DFT results

Within r2SCAN+rVV10 with HSE06 band edges, the tetragonal ZnGeP2 (110)/cubic ZnS (110) interface is found to have a valence band offset E_v(film) − E_v(substrate) of 1.26 eV and a conduction band offset E_c(film) − E_c(substrate) of -0.274 eV.
P213 RhSi(111) on P63mc ZnO(0001)A was studied in r2SCAN+rVV10, where its shortest interfacial contact distance equals 1.69 Å and its interface dipole equals 1.58 eV.
cubic Co3 Fe1 Si8 (space group #221) was studied in DFT-r2SCAN, where its mass density equals 5.03 g cm⁻³, its ΔE vs. competing phases equals 54 meV per atom, its cohesive energy of the solid equals 5.00 eV per atom and its D(E_F) equals 0.49 per eV per atom.
Within r2SCAN+rVV10 with HSE06 band edges, the 4H-CdBr2 (0001) [4H polytype]/rhombohedral Bi2Se3 (0001) interface is found to have a valence band offset E_v(film) − E_v(substrate) of -2.06 eV and a conduction band offset E_c(film) − E_c(substrate) of 1.61 eV.
orthorhombic Mn1 O2 Zn1 (space group #26) (partner: Pt(111), face: (1 0 0)) was studied in a learned potential, on a structure that it relaxed and DFT didn't, where its interfacial work of adhesion to (111)-oriented platinum, with both relaxation and energies from an ML potential rather than DFT equals 1.83 J m⁻².
a rhombohedral PdCoO2 (01-12)/cubic ZnS (110) stack, coincidence cell 3 was studied in r2SCAN+rVV10, where its shortest interfacial contact distance equals 2.01 Å and its interface dipole equals -0.0667 eV.
the Pt (111)/TiO2-terminated SrTiO3 (001) (cubic perovskite type) interface was studied in r2SCAN+rVV10 (remark: this method failed a lab check: a work of adhesion's change between two substrates), where its interface separation energy equals 1.27 J m⁻², its work of adhesion W_ad (at most 2γ_metal) equals 1.27 J m⁻² and its wetting angle θ equals 113 °.
Within a dielectric-dependent hybrid+SOC, BiAl0.5Sc0.5O3/NaSbO3 on SrTiO3(001) is found to have a valence band offset E_v(first layer) − E_v(second layer) of 1.67 eV, a computed E_g(first layer) of 3.16 eV and a computed E_g(second layer) of 3.31 eV.
NiAl on GaP(001) was studied in DFT-r2SCAN, where its areal energy density of the interface equals 1.29 J m⁻².
The (11-21) face of trigonal Cr5 S6 Zn1 (space group #162) was studied in DFT-r2SCAN, where its E_vac − E_F equals 4.5 eV.
Within r2SCAN+rVV10 with HSE06 band edges, the palmierite-type Sr3V2O8 (01-12)/orthorhombic AlGaN2 (100) [wurtzite (11-20)] interface is found to have a valence band offset E_v(film) − E_v(substrate) of -1.79 eV and a conduction band offset E_c(film) − E_c(substrate) of -0.941 eV.
hexagonal Ga4 O9 Tl2 (space group #193) was studied in DFT-HSE06, where its computed minimum direct band gap equals 2.47 eV and its computed E_g (with SOC) equals 2.14 eV.
Within r2SCAN+rVV10 with HSE06 band edges, Fm-3m InTe(110) on P42/mnm ZnF2(110), fit 2 (remark: this method failed a lab check: a barrier's change between two metals on one substrate) is found to have an n-SBH of 1.24 eV and a p-SBH of 4.92 eV.
the B1 LiF (100)/tetragonal Cu2CdSnS4 (001) interface was studied in r2SCAN+rVV10 with HSE06 band edges, where its valence band offset E_v(film) − E_v(substrate) equals -4.31 eV and its conduction band offset E_c(film) − E_c(substrate) equals 6.47 eV.
Th3GeO4 (space group R-3m) was studied in DFT-HSE06, where its computed minimum direct band gap equals 0.68 eV.
triclinic F1 N3 Ta2 (space group #2) was studied in DFT-r2SCAN, where its computed minimum direct band gap equals 1.67 eV.